{"formula": "zinc-blende GaP", "case": "(110)-oriented surface, 3.9 Å thick film", "expt.": "bulk GaP (F-43m): smallest direct gap = 2.89 eV", "xc": "PBE", "computed smallest direct gap [eV]": 2.048}
{"formula": "MgSiP2", "sg": "Pna21", "case": "(010) surface, 12.1 Å film", "expt.": "bulk MgSiP2 (chalcopyrite, I-42d): band gap = 2.03 eV", "xc": "HSE06", "computed smallest direct gap [eV]": 2.530}
{"formula": "zinc-blende CdS", "case": "(110)-oriented surface, 8.3 Å thick film", "expt.": "bulk CdS (sphalerite, F-43m): band gap = 2.42 eV (298 K)", "xc": "PBE0@PBE", "computed smallest direct gap [eV]": 3.336}
{"formula": "SnZnS2", "sg": "R3m", "case": "sheet, 1 layer", "xc": "PBE0@PBE", "computed smallest direct gap [eV]": 3.523}